Simulation summary

InSbSe2 (#166) by r²SCAN+rVV10 => plasmonic quality −ε1/ε2 at 633 nm 0.45, sunlight absorbed by an opaque piece 35 %, daylight through a 10 nm film 16 %, width of hyperbolic range 0.00 eV, mean interband ε2 from 800 to 2500 nm 46